amorphous indium gallium zinc oxide with an atomic ratio of In:Ga:Zn = 3:1:2, In atom (bonded to 6 O; to 5 O without the defect; 2.95 Å from the defect) at interstitial H (charge +1; as a hydroxyl; nearest metals Zn at 2.4 Å, In at 2.5 Å, Ga at 2.6 Å, Ga at 2.9 Å and In at 2.9 Å) by r2SCAN (remark: such values missed their lab check, which had only other elements; a learned potential made the glass; includes a lasting rearrangement of the glass) -> nuclear quadrupole interaction constant C_Q(¹¹⁵In) -343 MHz, η (EFG) 0.21